PBE0-D3(BJ) run on gas-phase reaction Sn(CH2SiMe3)Cl3 → SnCl3 + CH2SiMe3 finished: d_reactant(Sn-C), leaving ligand = 2.111 Å, total Mayer-Wiberg bond order to the leaving ligand = 0.87, relaxed stretching force constant of the bond being broken = 220 N/m, atoms-in-molecules (AIM) charge on the leaving ligand in the reactant = -0.21 e, electronic dissociation energy to unrelaxed fragments = 327 kJ mol⁻¹
PBE0-D3(BJ) run on gas-phase reaction SnPhCl3 → SnCl3 + Ph finished: d_reactant(Sn-C), leaving ligand = 2.105 Å, total Mayer-Wiberg bond order to the leaving ligand = 0.83, relaxed stretching force constant of the bond being broken = 240 N/m, atoms-in-molecules (AIM) charge on the leaving ligand in the reactant = -0.25 e, electronic dissociation energy to unrelaxed fragments = 322 kJ mol⁻¹
PBE0-D3(BJ) run on gas-phase reaction Sn(CH2tBu)Cl3 → SnCl3 + CH2tBu finished: d_reactant(Sn-C), leaving ligand = 2.138 Å, total Mayer-Wiberg bond order to the leaving ligand = 0.85, relaxed stretching force constant of the bond being broken = 201 N/m, atoms-in-molecules (AIM) charge on the leaving ligand in the reactant = -0.18 e, electronic dissociation energy to unrelaxed fragments = 308 kJ mol⁻¹
PBE0-D3(BJ) run on the gas-phase reaction SnMe(NH2)3 → Sn(NH2)3 + Me finished: d_reactant(Sn-C), leaving ligand = 2.133 Å, total Mayer-Wiberg bond order to the leaving ligand = 0.84, relaxed stretching force constant of the bond being broken = 219 N/m, atoms-in-molecules (AIM) charge on the leaving ligand in the reactant = -0.36 e, electronic dissociation energy to unrelaxed fragments = 325 kJ mol⁻¹
PBE0-D3(BJ) run on gas-phase reaction SnMe2(NH2)2 → SnMe(NH2)2 + Me finished: d_reactant(Sn-C), leaving ligand = 2.132 Å, total Mayer-Wiberg bond order to the leaving ligand = 0.88, relaxed stretching force constant of the bond being broken = 224 N/m, atoms-in-molecules (AIM) charge on the leaving ligand in the reactant = -0.37 e, electronic dissociation energy to unrelaxed fragments = 340 kJ mol⁻¹
PBE0-D3(BJ) run on gas-phase reaction Sn(tBu)Cl3 → SnCl3 + tBu finished: d_reactant(Sn-C), leaving ligand = 2.167 Å, total Mayer-Wiberg bond order to the leaving ligand = 0.77, relaxed stretching force constant of the bond being broken = 176 N/m, atoms-in-molecules (AIM) charge on the leaving ligand in the reactant = -0.15 e, electronic dissociation energy to unrelaxed fragments = 276 kJ mol⁻¹
PBE0-D3(BJ) run on gas-phase reaction SnMe3(CF3) → SnMe2(CF3) + Me finished: d_reactant(Sn-C), leaving ligand = 2.138 Å, total Mayer-Wiberg bond order to the leaving ligand = 0.89, relaxed stretching force constant of the bond being broken = 218 N/m, atoms-in-molecules (AIM) charge on the leaving ligand in the reactant = -0.36 e, electronic dissociation energy to unrelaxed fragments = 333 kJ mol⁻¹
PBE0-D3(BJ) run on gas-phase reaction Sn(vinyl)Cl3 → SnCl3 + vinyl finished: d_reactant(Sn-C), leaving ligand = 2.103 Å, total Mayer-Wiberg bond order to the leaving ligand = 0.84, relaxed stretching force constant of the bond being broken = 238 N/m, atoms-in-molecules (AIM) charge on the leaving ligand in the reactant = -0.26 e, electronic dissociation energy to unrelaxed fragments = 321 kJ mol⁻¹
PBE0-D3(BJ) run on gas-phase reaction SnMe3(NEtMe) → SnMe2(NEtMe) + Me finished: d_reactant(Sn-C), leaving ligand = 2.152 Å, total Mayer-Wiberg bond order to the leaving ligand = 0.84, relaxed stretching force constant of the bond being broken = 206 N/m, atoms-in-molecules (AIM) charge on the leaving ligand in the reactant = -0.39 e, electronic dissociation energy to unrelaxed fragments = 318 kJ mol⁻¹
PBE0-D3(BJ) run on gas-phase reaction SnMe3I → SnMe2I + Me finished: d_reactant(Sn-C), leaving ligand = 2.138 Å, total Mayer-Wiberg bond order to the leaving ligand = 0.88, relaxed stretching force constant of the bond being broken = 217 N/m, atoms-in-molecules (AIM) charge on the leaving ligand in the reactant = -0.35 e, electronic dissociation energy to unrelaxed fragments = 322 kJ mol⁻¹
PBE0-D3(BJ) run on the gas-phase reaction SnMe3Et → SnMe2Et + Me finished: d_reactant(Sn-C), leaving ligand = 2.151 Å, total Mayer-Wiberg bond order to the leaving ligand = 0.88, relaxed stretching force constant of the bond being broken = 210 N/m, atoms-in-molecules (AIM) charge on the leaving ligand in the reactant = -0.40 e, electronic dissociation energy to unrelaxed fragments = 332 kJ mol⁻¹
PBE0-D3(BJ) run on gas-phase reaction Sn(tBu)4 → Sn(tBu)3 + tBu finished: d_reactant(Sn-C), leaving ligand = 2.216 Å, total Mayer-Wiberg bond order to the leaving ligand = 0.81, relaxed stretching force constant of the bond being broken = 166 N/m, atoms-in-molecules (AIM) charge on the leaving ligand in the reactant = -0.36 e, electronic dissociation energy to unrelaxed fragments = 280 kJ mol⁻¹